Calculated properties

Within r2SCAN meta-GGA, an O atom (bonded to 1 In, 1 Ga and 1 Zn; 2.62 Å from the defect) at an O vacancy holding two H (charge 0; as two H on metals; the missing O was bonded to 2 In and 1 Zn; nearest metals In at 2.0 Å, Zn at 2.1 Å, In at 2.1 Å, Zn at 3.6 Å and Zn at 3.6 Å) in low-density a-InGaZnO4 (ρ = 5.53 g/cm³) (remark: not checked against measurements; a learned potential made the glass; with the core hole its sign may differ) is found to have an O 1s binding energy shift in the initial-state approximation, relative to the O mean in the pristine film of -0.08 eV and an O 1s BE shift (initial state only, same atom, defective minus pristine) of 0.19 eV.